First-principles data

formula, case, theory, remark, result
hydroxyl-covered α-Al2O3(1-102) bearing 4.1 bridging and 4.1 terminal OH per nm², "surface O atom (bonded to 3 Al, and to Hf of the adsorbate; 1.3 Å below the adsorbate-free surface's top heavy atom) beside intact adsorbed HfCl4, coverage 0.82 per nm²", PBEsol ΔSCF on r2SCAN+rVV10 geometries, "its lab check passed, but had no case like this; a bond of the surface opens", "O 1s core ionization energy (relative to the vacuum level of the surface with no adsorbate, calibrated using one experimental peak) 535.33 eV; O 1s CLS relative to the substrate component -0.54 eV"
aminated m-HfO2(001) with 3.8 bridging NH2/nm² and 3.8 bridging OH/nm², "surface O atom (bonded to 2 Hf, and to W of the adsorbate; 0.2 Å below the adsorbate-free surface's top heavy atom) beside reacted WF6 (split into F5H2NW (with NH2 from the slab, on Hf and O) and F (on Hf)), coverage 0.95 per nm²", PBEsol ΔSCF on r2SCAN+rVV10 geometries, "its lab check passed, but had no case like this; the surface is metastable, as it has a lower form; other products may be lower", "O 1s core ionization energy (relative to the vacuum level of the surface with no adsorbate, calibrated using one experimental peak) 535.24 eV; O 1s CLS relative to the substrate component 0.43 eV"
α-cristobalite SiO2(101) with 4.9 single silanols per nm², "surface O atom (bonded to Si, and to Co of the adsorbate; 0.3 Å below the adsorbate-free surface's top heavy atom) beside the adsorbed product of the step O-Co(C5H5)* + HCOOH → O-Co(O2CH)* + CpH (earlier: CoCp2 binds at O-H and loses Cp as CpH), coverage 0.61 per nm²", HSE06 ΔSCF on r2SCAN+rVV10 geometries, "its lab check passed, but had no case like this; the product may have lower forms", "O 1s core ionization energy (relative to the vacuum level of the surface with no adsorbate, calibrated using one experimental peak) 536.17 eV; O 1s CLS relative to the substrate component -1.78 eV"
unfunctionalized (10-10) face of ZnO in the wurtzite structure, "surface O atom (bonded to 3 Zn, and to Zn of the adsorbate; level with the adsorbate-free surface's top heavy atom) beside the adsorbed product of the step ZnEt2 → ZnEt* + Et*, coverage 0.75 per nm²", r2SCAN ΔSCF on r2SCAN+rVV10 geometries, "its lab check passed, but had no case like this; the product may have lower forms", "O 1s core ionization energy (relative to the vacuum level of the surface with no adsorbate, calibrated using one experimental peak) 535.42 eV; O 1s CLS relative to the substrate component -0.04 eV; initial-state contribution to the O 1s core-level shift relative to the substrate peak -0.10 eV; final-state (screening) contribution to the O 1s binding energy shift from the substrate line 0.06 eV"